Computed values

1. Sn diffusion along the Σ3 (111)[1-10] symmetric tilt grain boundary in bcc Mo: PBEsol (remark: the same calculation in r2SCAN missed its lab check) Sn–V pair migration energy along [1-10] (Mo sites) 0.95 eV, Sn–V pair migration energy along [11-2] (Mo sites) 0.95 eV, migration activation energy Em of interstitial(cy) Sn parallel to [1-10] 1.94 eV, migration activation energy Em of interstitial(cy) Sn parallel to [11-2] 1.94 eV